First-principles data

LDA on PBEsol geometries run on AlNi in Pm-3m, randomly located carbon interstitial defects (C_i), 6.1 defects per 100 lattice sites, starting position selected by DFT screening (remark: the interstitials may not be on their most stable site; many interstitials left their starting site; a cell changed shape, which a film might not allow; not fully relaxed) finished: DOS at EF = 0.36 states/(eV atom)
r2SCAN on PBEsol geometries run on MoSi2 in I4/mmm, random distribution of silicon vacancies, 12.2 defects per 100 lattice sites, i.e. 18% of the Si sublattice (remark: the lattice partly rebuilt itself on relaxing; a cell changed shape, which a film might not allow; not fully relaxed) finished: DOS at EF = 0.45 states/(eV atom)
PBEsol + non-self-consistent spin-orbit coupling on rescaled r2SCAN geometries run on AsTa in I41md, free-standing wire, 1.64 nm across and running along [100],, Ta21As21 per period, 42 atoms in total (remark: partly reconstructed from the ideal cut; functionals differ widely on its moments; its moments gain little, and may vanish with more k-points) finished: DOS at EF = 0.538 states/(eV atom)
r²SCAN run on CuAl2 in I4/mcm, free-standing 3.96 nm thick (110) film, 37 atomic layers, both faces Al-terminated and cut 1.35 Å above the next Al layer finished: DOS at EF = 0.322 states/(eV atom)
GGA-PBEsol run on NTa in P-6m2, random distribution of tantalum vacancies, 11.8 defects per 100 lattice sites, i.e. 24% of the Ta sublattice (remark: a cell changed shape, which a film might not allow) finished: DOS at EF = 0.26 states/(eV atom)
r²SCAN run on Al3Sc in Pm-3m, free-standing wire, 1.31 nm across and running along [111],, Al42Sc14 per period, 56 atoms in total finished: DOS at EF = 0.337 states/(eV atom)
PBEsol on rescaled r2SCAN geometries run on Al in Fm-3m, freestanding (100) thin film (t = 1.79 nm), thickness of 9 atomic planes finished: DOS at EF = 0.419 states/(eV atom)
GGA-PBEsol run on Al5W in P6322, random distribution of tungsten vacancies, 6.2 defects per 100 lattice sites, i.e. 38% of the W sublattice finished: DOS at EF = 0.35 states/(eV atom)
GGA-PBEsol run on Ru in P63/mmc, randomly located nitrogen interstitial defects (N_i), 6.2 for every 100 atomic sites of the perfect crystal finished: DOS at EF = 0.80 states/(eV atom)
RPBE on rescaled r2SCAN geometries run on Au in Fm-3m, freestanding (100) thin film (t = 3.1 nm), thickness of 15 atomic planes finished: DOS at EF = 0.302 states/(eV atom)
PBEsol + non-self-consistent spin-orbit coupling on rescaled r2SCAN geometries run on Mo in Im-3m, freestanding (100) thin film (t = 0.63 nm), thickness of 4 atomic planes (remark: functionals differ widely on its moments) finished: DOS at EF = 1.45 states/(eV atom)
GGA-PBEsol run on Al3Nb in I4/mmm, randomly located oxygen interstitial defects (O_i), DO22 structure, 3.1 defects/100 lattice sites finished: DOS at EF = 0.12 states/(eV atom)
r²SCAN run on PtSi in Pnma, free-standing 0.18 nm thick (010) film, 1 atomic layer (remark: as cut, the layer is separate chains rather than a bonded sheet; partly reconstructed from the ideal cut) finished: DOS at EF = 0.270 states/(eV atom)
PBEsol + non-self-consistent spin-orbit coupling on rescaled r2SCAN geometries run on PTa in I41md, freestanding (112) thin film (t = 0.43 nm), 4-atomic-layer slab, asymmetrically terminated, topmost layer Ta finished: DOS at EF = 0.112 states/(eV atom)
GGA-PBEsol run on Co in P63/mmc, randomly placed interstitial C atoms, 3.1 per 100 lattice sites, begun with parallel moments finished: DOS at EF = 0.85 states/(eV atom)
r2SCAN on PBEsol geometries run on Si2W in I4/mmm, random distribution of W on the Si sublattice, 12.2 defects per 100 lattice sites, i.e. 18% of the Si sublattice (remark: a cell changed shape, which a film might not allow) finished: DOS at EF = 0.30 states/(eV atom)
GGA-PBEsol run on NW2 in I41/amd, random distribution of Al on the W sublattice, 12.0 defects per 100 lattice sites, i.e. 18% of the W sublattice finished: DOS at EF = 0.41 states/(eV atom)
PBEsol on rescaled r2SCAN geometries run on Ir in Fm-3m, freestanding (100) thin film (t = 4.04 nm), thickness of 21 atomic planes (remark: a lower magnetic state may have been missed) finished: DOS at EF = 0.927 states/(eV atom)
LDA on PBEsol geometries run on NiSi2 in Fm-3m, random distribution of Ge on the Si sublattice, 12.1 defects per 100 lattice sites, i.e. 18% of the Si sublattice finished: DOS at EF = 0.32 states/(eV atom)
r²SCAN run on AlPt in P213, free-standing wire, 1.46 nm across and running along [111],, Al49Pt49 per period, 98 atoms in total finished: DOS at EF = 0.381 states/(eV atom)
LDA on PBEsol geometries run on NTa2 in P-3m1, random distribution of W on the Ta sublattice, 12.1 defects per 100 lattice sites, i.e. 18% of the Ta sublattice (remark: a cell changed shape, which a film might not allow) finished: DOS at EF = 0.47 states/(eV atom)
r²SCAN run on MoP in P-6m2, free-standing 1.75 nm thick (0001) film, 11 atomic layers, both faces Mo-terminated, with 5.5 F atoms/nm² adsorbed in an ordered layer on the top face finished: DOS(EF) normalised by the number of atoms in the conductor = 0.526 states/(eV atom)
PBEsol on rescaled r2SCAN geometries run on Cu in Fm-3m, free-standing 1.24 nm thick (111) film, 6 atomic layers, with 9 N atoms/nm² adsorbed in an ordered layer on the top face finished: DOS(EF) normalised by the number of atoms in the conductor = 0.370 states/(eV atom)
r2SCAN on PBEsol geometries run on AlCo in Pm-3m, random distribution of Al on the Co sublattice, 2.8 defects per 100 lattice sites, i.e. 6% of the Co sublattice finished: DOS at EF = 0.44 states/(eV atom)